We ran r2SCAN+rVV10 on K3Sr2UTe6 in C2/m and found that its max. atomic-sphere spin moment ms is 1.70 μB.
We ran DFT (r2SCAN) on K2CrZr2S6 in #12 and found that its max. atomic-sphere spin moment ms is 2.64 μB.
When Ti5AlSn3 in #193 is calculated with DFT (r2SCAN), the max. atomic-sphere spin moment ms is 0.61 μB.
When CrSiPO in #129 is calculated with DFT (r2SCAN), the max. atomic-sphere spin moment ms is 2.86 μB.
We ran DFT (r2SCAN) on Sr2YMnS5 in #36 and found that its max. atomic-sphere spin moment ms is 3.44 μB and its energy by which the best altermagnetic configuration is favored over the best non-altermagnetic one is -36 meV per magnetic atom.
When Cr3CoIr4 in #139 is calculated with DFT (r2SCAN), the max. atomic-sphere spin moment ms is 2.63 μB.
We ran r2SCAN+rVV10 on Tl2ReBr6 in #225 and found that its max. atomic-sphere spin moment ms is 1.92 μB.
When Np2O2Se in #164 is calculated with DFT (r2SCAN), the max. atomic-sphere spin moment ms is 3.30 μB.
We ran r2SCAN+U on Cu2CoCl4 in #121 and found that its max. atomic-sphere spin moment ms is 2.54 μB.
When K2Pd2NpS4 in #12 is calculated with DFT (r2SCAN), the max. atomic-sphere spin moment ms is 3.02 μB.
We ran DFT (r2SCAN) on TiCo5Ga4 in #123 and found that its max. atomic-sphere spin moment ms is 0.99 μB.
We ran DFT (r2SCAN) on FeRu2Ir9 in #123 and found that its max. atomic-sphere spin moment ms is 3.26 μB.
We ran r2SCAN+U on Ca2CoTiO6 in #14 and found that its max. atomic-sphere spin moment ms is 0.96 μB and its energy by which the best altermagnetic configuration is favored over the best non-altermagnetic one is -0.9 meV per magnetic atom.
When MgMnRh2 in #123 is calculated with DFT (r2SCAN), the max. atomic-sphere spin moment ms is 3.84 μB.
When Zr2Mn3Ru in #63 is calculated with DFT (r2SCAN), the max. atomic-sphere spin moment ms is 3.20 μB and the energy by which the best altermagnetic configuration is favored over the best non-altermagnetic one is -25 meV per magnetic atom.
When Ti5Pt4Zn in #123 is calculated with DFT (r2SCAN), the max. atomic-sphere spin moment ms is 0.72 μB.
We ran DFT (r2SCAN) on V3FeGa2 in #65 and found that its max. atomic-sphere spin moment ms is 2.76 μB.
When CrRuRhGa in #216 is calculated with DFT (r2SCAN), the max. atomic-sphere spin moment ms is 2.43 μB.
We ran DFT (r2SCAN) on GdNi2Si2 in #139 and found that its max. atomic-sphere spin moment ms is 7.10 μB.
When Sr2CuO2(CO3) in #87 is calculated with r2SCAN+U, the max. atomic-sphere spin moment ms is 0.58 μB, the avg. spin splitting (VBM − 1 eV to VBM) is 0.013 eV, the average spin splitting within 1 eV above the conduction band minimum is 0.017 eV and the energy by which the best altermagnetic configuration is favored over the best non-altermagnetic one is -0.1 meV per magnetic atom.
We ran r2SCAN+U on Li4Fe3AlO8 in #166 and found that its max. atomic-sphere spin moment ms is 3.99 μB.
We ran DFT (r2SCAN) on YCo3Sn2 in P6/mmm and found that its max. atomic-sphere spin moment ms is 1.42 μB.
We ran DFT (r2SCAN) on EuTl2 in #194 and found that its max. atomic-sphere spin moment ms is 6.95 μB.
When TaV2Pt in Ama2 is calculated with DFT (r2SCAN), the max. atomic-sphere spin moment ms is 1.26 μB, the avg. spin splitting (VBM − 1 eV to VBM) is 0.025 eV, the average spin splitting within 1 eV above the conduction band minimum is 0.045 eV, the maximal spin polarization P of the charge current is 14 % and the energy by which the best altermagnetic configuration is favored over the best non-altermagnetic one is 36 meV per magnetic atom.